First-principles data

## Ca2SnO4 (Fddd, No. 70)
HSE results
remark: doubtful: it includes the strain energy of another functional's geometry
formation energy per atom: -2.4 eV per atom

## K2NaLiPbO4 (Cm, No. 8)
RPA@r2SCAN results
formation energy per atom: -1.5 eV per atom

## Mn5CoNi (R3m, No. 160)
r²SCAN results
formation energy per atom: 0.4 eV per atom

## PbLaBiZrO6 (R3)
GGA-PBEsol results
formation energy per atom: -2.4 eV per atom

## IrPtNi3Al5 (P4mm)
MACE-MPA-0 (machine-learned potential) results
formation energy per atom: -0.8 eV per atom

## Ge2MgS2Te (P-3m1, No. 164)
HSE results
remark: doubtful: it includes the strain energy of another functional's geometry
formation energy per atom: -0.5 eV per atom

## HgCd4Se5 (I-4, No. 82)
r2SCAN-L results
formation energy per atom: -0.6 eV per atom

## VMo2NbO8 (P2/m, No. 10)
GGA-PBEsol results
formation energy per atom: -2.3 eV per atom

## A15 V3Si
RPA@r2SCAN results
remark: doubtful: it includes the strain energy of another functional's geometry
formation energy per atom: -0.4 eV per atom
observed: formation enthalpy -37 kcal/mol (A15, 298 K)

## Ni4CoAl5 (P4/mmm)
MS-PBEl results
remark: doubtful: it includes the strain energy of another functional's geometry
formation energy per atom: -0.7 eV per atom

## CsKCd2As2 (P3m1)
r²SCAN results
formation energy per atom: -0.5 eV per atom

## La3Al15Zr5O37 (Cc, No. 9)
MACE-MPA-0 (machine-learned potential) results
formation energy per atom: -3.2 eV per atom

## Sc2FeIn (P4/mmm, No. 123)
PET-OMat-S (machine-learned potential) results
formation energy per atom: -0.3 eV per atom

## TiWN (P4/nmm, No. 129)
r²SCAN results
formation energy per atom: -1.1 eV per atom

## CuInTe2 (Pmn21)
GGA-PBEsol results
formation energy per atom: -0.2 eV per atom
observed: CuInTe2 (I-42d): formation enthalpy -107.1 kJ/mol

## Cs2InH4F (P4/mmm, No. 123)
r2SCAN+D3(BJ) results
formation energy per atom: -0.7 eV per atom

## Ac2HfN2S2 (I4/mmm, No. 139)
HSE results
formation energy per atom: -2.1 eV per atom

## TiAlN2 (R-3m)
optPBE-vdW results
formation energy per atom: -1.5 eV per atom

## CrMnSe4 (C2/m, No. 12)
rev-vdW-DF2 results
formation energy per atom: -0.5 eV per atom

## Ti2SSe3 (Pmm2, No. 25)
rVV10 results
formation energy per atom: -1.0 eV per atom

## SrAsP (Pna21, No. 33)
WC results
remark: doubtful: it includes the strain energy of another functional's geometry
formation energy per atom: -0.7 eV per atom

## SrNiSO6 (P312, No. 149)
GGA-PBEsol results
formation energy per atom: -1.6 eV per atom

## SnGe14Si (R3m)
r²SCAN results
formation energy per atom: 0.0 eV per atom

## Cs2Ca2H2Cl3F (Cmme, No. 67)
r2SCAN+SOC results
formation energy per atom: -2.1 eV per atom